Simulation summary

We ran GGA-PBEsol on Sr3Cd2SnGe [C2/m, #12] (remark: doubtful: it relaxed to a cell whose proportions differ from the given one's by over 8%) and found that its formation energy is -0.49 eV per atom.
We ran GGA-PBEsol on V6AgSe8 [R-3] and found that its formation energy is -0.65 eV per atom.
We ran r2SCAN+rVV10 on Co3Pd2Ge3 [P3m1, #156] (remark: doubtful) and found that its formation energy is 0.07 eV per atom.
When VWMoPd [I4mm, #107] is calculated with r2SCAN+SOC (remark: doubtful: it includes the strain energy of another functional's geometry), the formation energy is -0.03 eV per atom.
We ran LDA on Ca2CuRh3 [R-3m, #166] (remark: doubtful: it includes the strain energy of another functional's geometry) and found that its formation energy is -0.38 eV per atom.
We ran WC on CaAu4Hg2 [I4/mmm] (remark: doubtful: it includes the strain energy of another functional's geometry) and found that its formation energy is -0.40 eV per atom.
We ran r²SCAN on Au8Al [C2/m, #12] (remark: doubtful: it includes the strain energy of another functional's geometry) and found that its formation energy is -0.09 eV per atom.
We ran GGA-PBEsol on Hg2Zn2SeTe3 [P3m1, #156] and found that its formation energy is -0.29 eV per atom.
When Cd2SnGeBi4 [Ama2, #40] is calculated with MACE-MPA-0 (machine-learned potential), the formation energy is 0.13 eV per atom.
We ran r²SCAN on Sr2CrO3H [Immm, #71] (remark: not the ground state) and found that its formation energy is -2.39 eV per atom.
We ran HSE on Cs4RbKAs2 [P-62m, #189] and found that its formation energy is -0.32 eV per atom.
When Hf3ZrC3N [Amm2, #38] is calculated with HSE (remark: doubtful: it includes the strain energy of another functional's geometry), the formation energy is -1.35 eV per atom.